{"formula": "Zn₂Cd₄SeTe₅", "sg": "No. 25", "case": "+0.8% biaxial strain in the (010) plane", "xc": "r2SCAN", "orientationally averaged effective hole mass (harmonic average) [mₑ]": 0.221, "energy difference ΔE with respect to the unstrained lattice [meV/atom]": 0.813, "mean biaxial stress (tension positive) [GPa]": 0.620}
{"formula": "AlCNi₃", "sg": "No. 221", "case": "+3% uniaxial strain along [110]", "xc": "LDA", "mean density of states in a window of roughly ±0.2 eV centred on EF [states/eV per atom]": 0.423}
{"formula": "SnO2", "sg": "P42/mnm", "case": "on the lattice of PbO2", "xc": "PBE", "elastic stiffness c44 [GPa]": 53.86, "Poisson's ratio (Hill)": 0.153, "vL (polycrystal) [km s⁻¹]": 4.819, "transverse wave speed cT in a polycrystalline solid [km s⁻¹]": 3.085, "elastic-constant Debye temperature TD [K]": 410.7, "experimental value": "unstrained SnO2 (rutile, P42/mnm): Poisson's ratio = 0.294 (298 K, Hill average from single-crystal constants, ultrasonic pulse), longitudinal speed of sound = 7.02 km/s, transverse speed of sound = 3.75 km/s (polycrystal), Debye temperature = 554.8 K (298 K, from elastic constants, Hill average of measured single-crystal constants)"}
{"formula": "HfW₂ZrSi₄", "sg": "No. 6", "xc": "PET-OMat-S (machine-learned potential)", "remark": "without LO-TO splitting", "maximum zone-center phonon frequency (no LO-TO splitting) [cm^-1]": 440}
{"formula": "ferroelectric LiTaO₃", "case": "+2.4% biaxial strain in the (0001) plane, other dimensions held", "xc": "PBE", "remark": "without LO-TO splitting", "maximum zone-center phonon frequency (no LO-TO splitting) [cm^-1]": 872}
{"formula": "Li₂MnF₄", "sg": "No. 95", "xc": "PBE+U", "largest on-site spin moment [μ_B]": 4.670}
{"formula": "Gd₃CSb", "sg": "No. 221", "xc": "LDA (VWN)", "remark": "doubtful", "mean density of states in a window of roughly ±0.2 eV centred on EF [states/eV per atom]": 1.036, "spin polarization ratio near the Fermi energy [%]": -42.04}
{"formula": "Zr₃VC₄", "sg": "No. 221", "case": "-1% biaxial strain in the (110) plane", "xc": "PBEsol", "atomic volume [Å³/atom]": 12}
{"formula": "Pd₂Si", "sg": "No. 225", "case": "+1% biaxial strain in the (001) plane", "xc": "PBE", "calculated band-gap energy [eV]": 0.0, "experimental value": "unstrained Pd2Si (P-62m): band gap = 0 eV (a metal, no gap)"}
{"formula": "GaAl₅P₂Sb₄", "sg": "No. 8", "case": "+3% uniaxial strain along [010]", "xc": "PBEsol", "calculated band-gap energy [eV]": 0.3}
{"formula": "AgCu", "sg": "No. 156", "case": "-1.5% biaxial strain in the (11-20) plane", "xc": "LDA", "atomic volume [Å³/atom]": 14}
{"formula": "Al₂TaVO₈", "sg": "No. 3", "xc": "r²SCAN+rVV10", "remark": "doubtful: it includes the strain energy of another functional's geometry", "formation energy from the elements [eV atom⁻¹]": -3.1}